Simulation summary

compound; system; theory; remark; transition level above valence band of SnO (+1/0) [eV]; transition level above valence band of SnO (+1/-1) [eV]; transition level above valence band of SnO (0/-1) [eV]
O-vacancy–F complex near the interface of non-crystalline Al2O3 on SnO(001); 2.7 Å deep in SnO, measured from interface 1; r²SCAN+rVV10; "one site in one model; one charge is only metastable; its depth differs with its charge; the same calculation in HSE06 missed its lab check"; 0.59; 0.62; 0.65